Computed values

Ba₂In₂Bi₂P (C2/m, No. 12), (010)-oriented surface, 10.8 Å slab
functional: HSE
remark: doubtful: it includes the strain energy of another functional's geometry
surface energy γ: 0.5 J m-2

PdNiTe (Pnma, No. 62), (010)-oriented surface, 9.4 Å slab
functional: TM
remark: doubtful: it includes the strain energy of another functional's geometry
surface energy γ: 1.2 J m-2